DFT results

Crystal, Case, Functional, Remark, C-Al distance at the transition state (a bond that the reaction forms) [Å], Al-F distance at the transition state (a bond that the reaction forms) [Å], Al-C distance at the transition state (a bond that the reaction breaks) [Å], F-Al distance at the transition state (a bond that the reaction breaks) [Å], Lower bound on the transition state's imaginary frequency [cm-1]
fluorinated α-Al2O3(0001) with 10.2 F/nm², "ligand transfer F* + Al(C2H5)3 → C2H5* + AlF(C2H5)2, which hands C2H5 to a top Al atom (originally bonded to 2 O and 2 F), 1.37 nm² supercell", r2SCAN+rVV10, the starting site has a lower form, 1.99, 1.80, 2.65, 1.80, 72